Simulation summary

According to HSE06-D3(BJ)//r²SCAN+rVV10, a neutral N atom on P's site in H-covered 2×2 GaP(001) surface (one H on each dimer, 1.18 nm² cell) (remark: r2SCAN+rVV10 missed its lab check) has a segregation energy from the ninth atomic layer to the top atomic layer (a covered site) (negative if favourable) of -0.50 eV, a segregation energy from the ninth atomic layer to the top atomic layer (a threefold site next to one anion) (negative if favourable) of -0.29 eV, a segregation energy from the ninth to the third atomic layer (negative if favorable) of -0.68 eV, a segregation energy, atomic layer 9 → atomic layer 5 (negative values favor segregation) of -0.03 eV and a ΔE(9→7) for segregation between atomic layers (negative if favourable) of -0.17 eV.